First-principles data

tetragonal Cd4ZnTe5 in I-4m2, No. 119 / AM05 / electron band mass 0.07 m_e
orthorhombic WTa2Ru5 in Fmm2, No. 42 / PBEsol / electronic DOS in a window of about ±0.2 eV centered on the Fermi energy 0.854 states/eV per atom / Voigt–Reuss–Hill shear modulus 68.71 GPa / Young's modulus (Voigt–Reuss–Hill average) 191.1 GPa / Poisson's ratio (Hill) 0.391 / longitudinal sound velocity vl (polycrystalline) 5.081 km/s / transverse elastic wave velocity in the polycrystal 2.151 km/s
monoclinic NaLi2Lu3S6 in C2/m, No. 12 / r2SCAN+D4 / mean electronic dielectric constant ε∞ 5.217 / static refractive index n(0) averaged over directions 2.284
SrMgZrPt2 in I-4m2 / vdW-DF2 / lowest zone-center optical phonon frequency (negative if imaginary) 80.15 cm^-1
monoclinic hafnium oxide in C2/m, No. 12, in the TiO2 lattice / mBJ / theoretical VBM–CBM gap 6.20 eV [lab value: unstrained HfO2 (amorphous): band gap 5.7 eV (electron energy loss spectroscopy)]
BeLiAgGeS4 in I-4 / evGW0@PBEsol / theoretical minimum direct band gap 2.895 eV
tetragonal ruthenium tetroxide in I-42m, No. 121, external pressure of 3 GPa / rVV10 / V/N 13.4 A^3/atom
cubic RbK2P in Fm-3m, No. 225 / LDA / electron band mass 0.12 m_e
cubic TiAgCu2 in Fm-3m, No. 225 / HSE06 (remark: doubtful: it includes the strain energy of another functional's geometry) / E_form 0.08 eV atom⁻¹
tetragonal TaNbCo2Si2 in P-4m2, No. 115, (001) in-plane biaxial strain of +1.5%, no out-of-plane cell relaxation / DD-r2SCANH+SOC (remark: doubtful: the step to a band edge, which was taken from another method's bands, may not hold here) / theoretical VBM–CBM gap 1.32 eV
tetragonal HfGa2Al3 in P-4m2, No. 115 / HISS / V/N 17.8 A^3/atom
NbRu2Cu in P4/mmm / HISS / electronic DOS in a window of about ±0.2 eV centered on the Fermi energy 0.476 states/eV per atom / average vF 5.610 10⁵ m/s
monoclinic KTl2InF4 in Pm, No. 6 / PBEsol / hole eff. mass (directional harmonic avg.) 1.853 m_e / Γ-point frequency of the computational cell's topmost phonon branch 279.4 cm^-1
c-zirconium(IV) nitride, (001) biaxial strain, ε = -1% / r2SCAN (remark: without LO-TO splitting) / highest Γ-point phonon frequency 683 cm^-1
cubic RaSnO3 in Pm-3m, No. 221 / r2SCAN+D3(BJ)-ATM / static relative permittivity 16.7
trigonal HfZrPtSe6 in P3m1, No. 156, (0001) biaxial strain, ε = +1% / rVV10 / lowest zone-center optical phonon frequency (negative if imaginary) 20.55 cm^-1